Simulation summary

We ran HSE06 on interstitial C near the interface of SiO2 on 4H-SiC(11-20) (0.7 Å into the 4H-SiC from interface 2, bonded to 1 C + 3 Si at charge +2, bonded to 1 C + 3 Si at charge -2) (remark: one site in one model; a metastable level; includes a wider rearrangement of the stack; the defect moves or rebonds away from this site; not converged with the cell's size; this method missed its lab check) and found that its transition level above valence band of amorphous SiO2 (-1/-2) is 4.17 eV and its transition level below conduction band of amorphous SiO2 (-1/-2) is 3.30 eV.

When Co(CO)(NO)(ads) on (Al,Co)-terminated CoAl(110) with O preadsorbed at 11.0 nm⁻² (simulation cell of 0.91 nm² in the surface plane) is calculated with optB88-vdW//rev-vdW-DF2 (remark: the same calculation in rev-vdW-DF2 missed its lab check on clean surfaces; the surface itself rearranges; a ligand is bound by another atom than usual), the change in adsorption energy from the clean surface (positive if weaker) is 0.74 eV.

We ran harmonic transition-state theory on optB88-vdW//rev-vdW-DF2 on the reaction CH3CH(CH3)OH* → CH3CH(CH3)O* + H* on Mo(110) precovered with 10.7 CO per nm² (1.12 nm² cell) (remark: the same calculation in rev-vdW-DF2 missed its lab check on clean surfaces' barriers; may be too fast, as any rise to the separated fragments isn't counted) and found that its log10 of the forward rate constant in s⁻¹ (200 °C) is 1.3, its log10 of the forward rate constant in s⁻¹ (300 °C) is 2.9, its log10 of the forward rate constant in s⁻¹ (400 °C) is 4.0 and its log10 of the reaction probability per collision from the gas (300 °C, if the layer doesn't block it) is -10.0.

We ran ωB97X-D3(BJ) on the reactant adduct in the vapor-phase protolysis step SiHCl2OH + H2O → SiHCl(OH)2 + HCl (in the singlet electronic state) and found that its entropy at 298 K and 1 bar relative to the separated reactants is -125.3 J/(mol K) and its total Hirshfeld charge on the first reactant's atoms is -0.10 e.

We ran r²SCAN on an O atom (bonded to 4 In; 2.59 Å from the defect) at an O vacancy holding two H (charge 0; as two H on metals; the missing O was bonded to 4 In; nearest metals In at 2.1 Å, In at 2.2 Å, In at 2.4 Å, In at 2.9 Å and In at 3.9 Å) in In2O3 with an amorphous structure (remark: such values missed their lab check; a learned potential made the glass) and found that its quadrupole coupling C_Q of ¹⁷O is 2.53 MHz and its field-gradient asymmetry η is 0.30.

When the F–Mg complex (F_O–Mg_Al) in θ-Al2O3 (most favourable atomic arrangement for each defect charge) is calculated with r²SCAN (remark: its two charges lie on unlike sites or axes; one charge would lose its carrier to a band; not checked against measurements), the transition level above valence band (0/-2) is 5.64 eV, the pressure coefficient of the transition level's height above the valence band (0/-2) is 15 meV/GPa and the pressure coefficient of the transition level's depth below the conduction band (0/-2) is 30 meV/GPa.

We ran r2SCAN on r2SCAN+rVV10 geometries on a C atom (in C4H12N2Si; bonded to 3 H and N; one of 4 alike) of reacted SiH2(NMe2)2 (split into C4H12N2Si (on Ir and O), H (on O) and H (on Ir)) on (111) surface of iridium with 25% of its fcc hollows occupied by oxygen in a 2×2 superstructure (θ = 0.98 nm⁻²) (remark: other products may be lower) and found that its Bader charge of C (ground state) is 0.38 e and its range of the initial-state C 1s shifts over the like atoms (highest less lowest) is 0.41 eV.

When a C atom (bonded to H, 2 C and Ru; one of 5 alike) of intact adsorbed RuCpEt(CO)2 on bare Cu(111) (coverage 1.14 per nm²) is calculated with RPBE ΔSCF on r2SCAN+rVV10 geometries (remark: its lab check passed, but had no case like this; a charge-transfer final state, so the main line may lie higher), the core-level C 1s binding energy (from the Fermi level, calibrated to one measured line) is 285.24 eV.

We ran GGA-PBEsol on Mo segregated at the Σ9 (221)[1-10] symmetric tilt grain boundary in fcc Rh (areal solute density 1/0.87 nm⁻²) (remark: the same calculation in r2SCAN missed its lab check) and found that its segregation energy from a substitutional site in bulk Rh (negative if bound) (most stable site) is -0.16 eV.

When an O atom (bonded to 3 In; 3.99 Å from the defect) at interstitial H (charge -1; as H on metal; nearest metals Zn at 1.7 Å, In at 1.9 Å, In at 2.3 Å, In at 3.1 Å and In at 3.4 Å) in In-Zn-O in the amorphous phase (In:Zn at. ratio 5:1) is calculated with r²SCAN (remark: such values missed their lab check; a learned potential made the glass; usually not the lowest form at this charge), the quadrupole coupling C_Q of ¹⁷O is 2.32 MHz and the field-gradient asymmetry η is 0.75.

When H interstitial near the o-Hf0.5Zr0.5O2(100)/a-Al2O3 interface (site in a-Al2O3 at 5.4 Å from interface no. 2, bound to 1 O in the +1 state and to 2 Al in the -1 state) is calculated with HSE06 (remark: one site in one model; a metastable level; its depth differs with its charge; this method missed its lab check), the transition level above valence band of orthorhombic Hf0.5Zr0.5O2 (0/-1) is 2.28 eV, the transition level below conduction band of orthorhombic Hf0.5Zr0.5O2 (0/-1) is 3.28 eV, the transition level above valence band of amorphous Al2O3 (0/-1) is 2.00 eV and the transition level below conduction band of amorphous Al2O3 (0/-1) is 3.43 eV.

When the third intermediate in the aqueous cleavage of the Ti-O bond of Ti(OH)3-OSi(OH)3 (a cluster model of a silicate of Ti) by H3PO4 (3 further explicit waters, etchant at 1 mol/L, a path on which the metal first binds the new group; at this point: with the bond whole and a new group other than water on the metal) is calculated with ωB97M-V/SMD//B3LYP-D4, the Ti-O Wiberg bond order (bond to the leaving group) is 0.38, the intrinsic atomic orbital charge on the central Ti is 1.49 e and the intrinsic atomic orbital charge on the leaving O is -0.85 e.